Computed values

α-cristobalite SiO2(101) with 4.9 single silanols per nm², band of the symmetric C-H stretch of CH2 bonded to two C (one mode per cell) at the reacting site after the step O-H* + Si(nPr)(OMe)3 → O-Si(nPr)(OMe)2* + MeOH, 1.6 nm² cell
functional: r2SCAN+rVV10
remark: not checked against measurements; the product may have lower forms
integrated IR absorption intensity per cell, polarised along the surface normal: 1.5 km/mol

β-Si3N4(0001) with surface densities of 6.0 nm⁻² for NH2 and 6.0 nm⁻² for NH, band of the scissor of NH2 bonded to Si (one mode per cell) at the reacting site before the step N-H* + SiH2I2 → N-SiH2I* + HI, in-plane cell area of 1.5 nm²
functional: DFT (PBEsol)
remark: not checked against measurements; rough, from few k-points
IIR per cell (in-plane, x + y): 6.0 km/mol

hydrogen-terminated Si(001) 2×1 surface, band of the bend of GeH bonded to B, Ge and two Si (2 modes per cell) at the reacting site after the step BH3(g) + H* → BH2* + H2(g) (at a surface Ge atom next to Ge), in-plane cell area of 2.4 nm²
functional: DFT (PBEsol)
remark: not checked against measurements; the product may have lower forms; rough, from few k-points
IIR per cell (in-plane, x + y): 260 km/mol

H/Ge(110) (H-capped everywhere but the reacting site), band of the Ge-H stretch of GeH bonded to three Ge (2 modes per cell) at the reacting site after the step PH3(g) → PH2* + H* (at two bonded surface atoms (bare Ge and bare Ge)), in-plane cell area of 1.4 nm²
functional: r2SCAN+rVV10
remark: not checked against measurements; this method's intensities are noisy on Si and Ge, and weak ones by twofold or more; the product may have lower forms
integrated IR absorption intensity per cell, polarised along the surface normal: 26 km/mol

hydroxylated monoclinic HfO2(-111), with 2.3 terminal OH and 2.3 bridging OH per nm², band of the skeletal bend at Hf bonded to six O (mixed with the skeletal bend at Mo bonded to five C and O; skeletal bend at Hf bonded to seven O; one mode per cell) at the reacting site after the step Mo(CO)6 → Mo(CO)5* + CO, 1.3 nm² cell
functional: r2SCAN+rVV10
remark: not checked against measurements; the product may have lower forms; less sure, as it couples to atoms that were held
integrated IR absorption intensity per cell, polarised along the surface normal: 2.2 km/mol

bare ruthenium (0001) substrate, band of the C-H stretch of CH3 bonded to N (the higher in wavenumber of 2 such; 2 modes per cell) at the reacting site before the step NMe2* + H* → HNMe2 (earlier: HNMe2 dissociates at a bond to H), in-plane cell area of 1.0 nm²
functional: rev-vdW-DF2
remark: not checked against measurements
integrated IR absorption intensity per cell, polarised along the surface normal: 45 km/mol

OH-terminated α-Al2O3(0001) with 15.3 bridging OH nm⁻², band of the O-H stretch of hydrogen-bonded OH bonded to two Al (one mode per cell) at the reacting site before the step O-H* + SiMe3(NMe2) → O-SiMe3* + HNMe2, in-plane cell area of 1.4 nm²
functional: DFT (PBEsol)
remark: not checked against measurements; rough, from few k-points
IIR per cell (in-plane, x + y): 700 km/mol

AlN(10-10) slab with a single H adsorbed on every top-layer N and a single NH2 on every top-layer Al, band of the rock of CH3 bonded to N (mixed with the rock of CH3 bonded to C; skeletal bend at N bonded to two C and Hf; the 3rd highest in wavenumber of 3 such; one mode per cell) at the reacting site after the step N-H* + Hf(NEtMe)4 → N-Hf(NEtMe)3* + HNEtMe, in-plane cell area of 0.9 nm²
functional: rev-vdW-DF2
remark: not checked against measurements; the product may have lower forms
integrated IR absorption intensity per cell, polarised along the surface normal: 4.3 km/mol